Simulation summary

## chromium(III) oxide chloride (CrOCl), neutral chlorine vacancy in a sheet, 24-atom supercell
vdW-DF-C09 results
net spin magnetic moment per cell: 25 μB
max. atomic spin moment ms: 3.204 μB

## rutile-type silicon dioxide, neutral silicon vacancy, 24-atom supercell
mBJ results
net spin magnetic moment per cell: 4 μB
max. atomic spin moment ms: 0.611 μB

## Sn4Ge2HfSiO16 [Fmmm], neutral Sn vacancy (site 2 of 2), 24-atom cell
DFT-PBEsol results
net spin magnetic moment per cell: 3.994 μB
max. atomic spin moment ms: 0.475 μB

## K4ZnP2 [R-3m], neutral P vacancy, 28-atom cell
PBEsol+D3 results
remark: doubtful: the moment doesn't fit the electron count, so bands are partly filled on this k-mesh
net spin magnetic moment per cell: 0.684 μB
max. atomic spin moment ms: 0.096 μB

## PbHgS2 [#160], gold dopant on a mercury site, 1/7 substitution
DFT-PBE results
remark: doubtful
net spin magnetic moment per cell: 0.000 μB
max. atomic spin moment ms: 0.000 μB

## Sc2O2Se [#139], neutral scandium vacancy, 45-atom supercell
DFT-PBE results
remark: doubtful
net spin magnetic moment per cell: 0.138 μB
max. atomic spin moment ms: 0.025 μB

## ordered Cs0.5Rb0.5Cl0.75Br0.25 [#25], neutral rubidium self-interstitial, biaxially strained by +0.8% in the (100) plane (tetragonal {110}), cell of 32 atoms
DFT-HSE06 results
remark: doubtful
net spin magnetic moment per cell: 1 μB

## rhombohedral BiAlO3 [R3c], Zn substituting for Al, 1 in 8
DFT-PBEsol results
remark: doubtful: the moment doesn't fit the electron count, so bands are partly filled on this k-mesh
net spin magnetic moment per cell: 0.558 μB
max. atomic spin moment ms: 0.044 μB

## Os3Sn15O14 [#8], neutral tin vacancy (site 5 of 11), 32-atom supercell
DFT-PBEsol results
remark: doubtful
net spin magnetic moment per cell: 0.464 μB
max. atomic spin moment ms: 0.072 μB

## ordered MgS0.875Se0.125 [#156], phosphorus dopant on a sulfur site (site 3 of 7), 4.76% P doping
DFT-PBEsol results
net spin magnetic moment per cell: 0.998 μB
max. atomic spin moment ms: 0.286 μB

## HfSiC2 [#156], nitrogen dopant on a carbon site (next to 4 Si), 25% N doping
DFT (LDA) results
remark: doubtful
net spin magnetic moment per cell: 0.343 μB
max. atomic spin moment ms: 0.059 μB

## CdZnO2 [P3m1], neutral Cd vacancy, 36-atom cell
DFT-PBEsol results
remark: doubtful: the moment doesn't fit the electron count, so bands are partly filled on this k-mesh
net spin magnetic moment per cell: 1.777 μB
max. atomic spin moment ms: 0.243 μB

## ordered Ge0.1Si0.9 [#160], gallium dopant on a silicon site (site 5 of 9), 1/36 substitution
DFT (LDA) results
remark: doubtful
net spin magnetic moment per cell: 0.000 μB
max. atomic spin moment ms: 0.000 μB

## SrTiO2Se [#99], neutral selenium vacancy, 30-atom supercell
DFT-PBEsol results
remark: doubtful
net spin magnetic moment per cell: 0.369 μB
max. atomic spin moment ms: 0.283 μB

## ordered LiTa0.5Nb0.5O3 [#146], neutral niobium vacancy, 40-atom supercell
DFT-r2SCAN results
net spin magnetic moment per cell: 5 μB
max. atomic spin moment ms: 0.909 μB

## BiSb3Te6, neutral antisite antimony on the tellurium sublattice (site 4 of 6) in a sheet, 20-atom supercell
SCAN results
remark: doubtful
net spin magnetic moment per cell: 0.318 μB
max. atomic spin moment ms: 0.031 μB